With r2SCAN+rVV10, we obtain for HfO2:In (Pca2₁, 6.25% cation-site substitution, 1.56% of O sites vacant for charge balance) ((111) film, 0% biaxial strain, one Hf30In2O63 SQS) (remark: not checked against measurements) a mean static permittivity (at fixed strain) of 20.6, a static permittivity normal to the film (at fixed strain) of 20.5, a mean optical permittivity of 4.69, a static permittivity along the long axis a (at fixed strain) of 18.4, a static permittivity along b (at fixed strain) of 22.0 and a static permittivity along the polar axis c (at fixed strain) of 21.6.

Calculations on ZrO2, polar orthorhombic phase (Pca21) ((101) film, biaxial in-plane strain of -3%) with LDA (remark: not checked against measurements) yield a mean static permittivity (at fixed strain) of 23.3, a static permittivity normal to the film (at fixed strain) of 24.6, a mean optical permittivity of 5.52, a static permittivity along the long axis a (at fixed strain) of 20.5, a static permittivity along b (at fixed strain) of 23.4 and a static permittivity along the polar axis c (at fixed strain) of 25.9.

Calculations on tetragonal (P42/nmc) ZrO2 with Pb on 9.38% of the cation sites and compensating vacancies on 4.69% of the O sites (stress-free, one quasi-random Zr29Pb3O61 cell) with r2SCAN+rVV10 (remark: this method missed its lab check; the tetragonal cell is distorted, and is tetragonal only on average) yield a mean static permittivity (at fixed strain) of 31.1, a lowest principal static permittivity (at fixed strain) of 26.1, a middle principal static permittivity (at fixed strain) of 31.4 and a highest principal static permittivity (at fixed strain) of 35.9.

With PBEsol, we obtain for polar orthorhombic (Pca21) Hf0.5Zr0.5O2 with Er on 6.25% of the cation sites and compensating vacancies on 1.56% of the O sites (stress-free, one quasi-random Hf15Zr15Er2O63 cell) a mean static permittivity (at fixed strain) of 24.1, a static permittivity along the long axis a (at fixed strain) of 21.0, a static permittivity along b (at fixed strain) of 25.9 and a static permittivity along the polar axis c (at fixed strain) of 25.4.

Calculations on anatase TiO2 co-doped with 1 La and 1 Ta on Ti sites per 8 formula units (stress-free P1 cell, most stable atomic arrangement found, axes from the ideal anatase lattice (a ≤ b), evaluated for a single domain at 0 K with strain clamped) with LDA (remark: the same calculation in r2SCAN+rVV10 missed its lab check; the cell is polar, so this may be a frozen ferroelectric's response) yield a mean static permittivity of 47.2, a static permittivity along a of 40.7, a static permittivity along b of 75.9 and a static permittivity along c of 24.9.

Calculations on gadolinium-doped Hf0.5Zr0.5O2, monoclinic P21/c polymorph, 6.25% cation-site substitution, 1.56% of O sites vacant as compensation (film constrained in plane to the (001) net of the polar phase, biaxially strained by -1%, own lowest-energy orientation, alloy modeled by one Hf15Zr15Gd2O63 SQS) with r2SCAN+rVV10 (remark: not checked against measurements) yield a mean static permittivity (at fixed strain) of 17.7, a static permittivity normal to the film (at fixed strain, with its long axis along the film's normal and its twofold axis in the film's plane) of 15.4, a mean optical permittivity of 4.69, a lowest principal static permittivity (at fixed strain) of 15.1, a middle principal static permittivity (at fixed strain) of 18.7 and a highest principal static permittivity (at fixed strain) of 19.4.

Calculations on the tetragonal (P42/nmc) phase of Hf0.5Zr0.5O2 doped with Mg on 3.12% of cation sites, with 1.56% of the O sites vacant for charge compensation (film constrained in plane to the (001) net of the polar phase, biaxially strained by -3%, own lowest-energy orientation, alloy modeled by one Zr16Hf15MgO63 SQS) with PBEsol (remark: the same calculation in r2SCAN+rVV10 missed its lab check) yield a mean static permittivity (at fixed strain) of 45.3, a static permittivity normal to the film (at fixed strain, with its fourfold axis along the film's normal) of 19.3, a lowest principal static permittivity (at fixed strain) of 19.3, a middle principal static permittivity (at fixed strain) of 51.4 and a highest principal static permittivity (at fixed strain) of 65.3.

With PBEsol, we obtain for TiO2 with a rutile-type crystal structure ((100) film strained 50% of the way to the lattice of RhO2, space group Pnn2, the ideal rutile cell's axes, single domain at 0 K and fixed strain) (remark: the same calculation in r2SCAN+rVV10 missed its lab check; functionals disagree on whether it's polar; the cell is polar, so this may be a frozen ferroelectric's response; undoped rutile TiO2 comes out much too soft) a mean static permittivity of 186, a static permittivity normal to the film of 200, a static permittivity along a of 200, a static permittivity along b of 175 and a static permittivity along c of 184.